Calculated properties

Within r²SCAN+rVV10, the (310) surface of Ag2CdSiSe2S2 (space group C2, No. 5) is found to have a surface energy per unit area of 0.51 J/m^2.
The (110) surface of CuCd8Sb15 (space group P1, No. 1) was studied in r²SCAN+rVV10 (remark: perhaps lowered by a distortion), where its surface energy per unit area equals 0.45 J/m^2.
The (102) surface of Zn4TeSe3 (space group I-42m, No. 121) was studied in r²SCAN+rVV10, where its surface energy per unit area equals 0.51 J/m^2.
The (100) surface of Y5Ag2Bi (space group I4/mcm, No. 140) was studied in r²SCAN+rVV10, where its surface energy per unit area equals 1.20 J/m^2.
Within r2SCAN, the (20-25) surface of Nd4TiSn3O14 (space group R-3m, No. 166) (remark: may be polar) is found to have a surface energy per unit area of 1.49 J/m^2.
Within r²SCAN+rVV10, the (11-23) surface of Tl6SnBr8 (space group R-3, No. 148) is found to have a surface energy per unit area of 0.24 J/m^2.
The (20-21) surface of Y3SiN2 (space group P63/mmc, No. 194) was studied in r²SCAN+rVV10, where its surface energy per unit area equals 1.37 J/m^2.
The (013) surface of ErNiIr (space group Imma, No. 74) (treated as non-magnetic) was studied in r2SCAN, where its surface energy per unit area equals 1.94 J/m^2.
Within r2SCAN, the (111) surface of Rh16Pt7Cu (space group Cm, No. 8) is found to have a surface energy per unit area of 2.43 J/m^2.
Within r2SCAN, the (111) surface of Na3Mg2SbS6 (space group C2/m, No. 12) is found to have a surface energy per unit area of 0.55 J/m^2.
The (201) surface of MgCdBr4 (space group C2/m) was studied in r2SCAN, where its surface energy per unit area equals 0.14 J/m^2.
Within r²SCAN+rVV10, the (130) surface of V3GaC (space group Cmcm) is found to have a surface energy per unit area of 2.50 J/m^2.